Simulation summary

| Compound | Method | Remark | Average effective mass of electrons [m0] |
|---|---|---|---|
| amorphous In2O3 (in cells of 150 atoms) | hybrid DFT (HSE06) | a learned potential made the glass; not checked against measurements | 0.202 |